DFT results

Crystal	Symmetry	System	Functional	Remark	Result
pyrochlore Y₂Hf₂O₇	-	holes	HSE06 + spin-orbit coupling	-	thermoelectric power at 900 K and a carrier density of 1e+18 cm⁻³ 800 μV K⁻¹; thermoelectric power at 900 K and a carrier density of 1e+19 cm⁻³ 601 μV K⁻¹; thermoelectric power at 900 K and a carrier density of 1e+20 cm⁻³ 404 μV K⁻¹; thermoelectric power at 900 K and a carrier density of 1e+21 cm⁻³ 210 μV K⁻¹
YBiO₃	Pnma	holes	HSE06 + spin-orbit coupling	-	thermoelectric power at 900 K and a carrier density of 1e+18 cm⁻³ 705 μV K⁻¹; thermoelectric power at 900 K and a carrier density of 1e+19 cm⁻³ 507 μV K⁻¹; thermoelectric power at 900 K and a carrier density of 1e+20 cm⁻³ 312 μV K⁻¹; thermoelectric power at 900 K and a carrier density of 1e+21 cm⁻³ 140 μV K⁻¹
LaBi5O9	Cm	holes	r2SCAN + spin-orbit coupling	The undoped crystal's own electrons and holes change the coefficient by 10 μV/K or more up to 10¹⁸ per cm³ at 900 K, and the second set's often at heavier doping and lower temperature too. Those values hang on the gap, and on giving electrons and holes the same relaxation time. r2SCAN usually makes a gap too narrow. HSE06 gives these bands a gap of 2.06 eV	thermoelectric power at 900 K and a carrier density of 1e+18 cm⁻³ 740 μV K⁻¹; thermoelectric power at 900 K and a carrier density of 1e+19 cm⁻³ 554 μV K⁻¹; thermoelectric power at 900 K and a carrier density of 1e+20 cm⁻³ 354 μV K⁻¹; thermoelectric power at 900 K and a carrier density of 1e+21 cm⁻³ 151 μV K⁻¹
HgSnS	P2₁/m	electrons	HSE06 + spin-orbit coupling	-	thermoelectric power at 900 K and a carrier density of 1e+18 cm⁻³ 32 μV K⁻¹; thermoelectric power at 900 K and a carrier density of 1e+19 cm⁻³ 28 μV K⁻¹; thermoelectric power at 900 K and a carrier density of 1e+20 cm⁻³ -16 μV K⁻¹; thermoelectric power at 900 K and a carrier density of 1e+21 cm⁻³ -93 μV K⁻¹
Ru2TiGe	Fm-3m	holes	HSE06 + spin-orbit coupling	-	thermoelectric power at 900 K and a carrier density of 1e+18 cm⁻³ 338 μV K⁻¹; thermoelectric power at 900 K and a carrier density of 1e+19 cm⁻³ 338 μV K⁻¹; thermoelectric power at 900 K and a carrier density of 1e+20 cm⁻³ 165 μV K⁻¹
Al₂TiO₅	Cmc2₁	holes	r2SCAN + spin-orbit coupling	-	thermoelectric power at 900 K and a carrier density of 1e+18 cm⁻³ 874 μV K⁻¹; thermoelectric power at 900 K and a carrier density of 1e+19 cm⁻³ 676 μV K⁻¹; thermoelectric power at 900 K and a carrier density of 1e+20 cm⁻³ 478 μV K⁻¹; thermoelectric power at 900 K and a carrier density of 1e+21 cm⁻³ 282 μV K⁻¹
CuHgInTe₃	Cm	holes	HSE06 + spin-orbit coupling	-	thermoelectric power at 900 K and a carrier density of 1e+18 cm⁻³ -69 μV K⁻¹; thermoelectric power at 900 K and a carrier density of 1e+19 cm⁻³ 327 μV K⁻¹; thermoelectric power at 900 K and a carrier density of 1e+20 cm⁻³ 209 μV K⁻¹; thermoelectric power at 900 K and a carrier density of 1e+21 cm⁻³ 83 μV K⁻¹
Bi2O2(SO3)	P1	holes	r2SCAN + spin-orbit coupling	-	thermoelectric power at 900 K and a carrier density of 1e+18 cm⁻³ 678 μV K⁻¹; thermoelectric power at 900 K and a carrier density of 1e+19 cm⁻³ 480 μV K⁻¹; thermoelectric power at 900 K and a carrier density of 1e+20 cm⁻³ 286 μV K⁻¹; thermoelectric power at 900 K and a carrier density of 1e+21 cm⁻³ 122 μV K⁻¹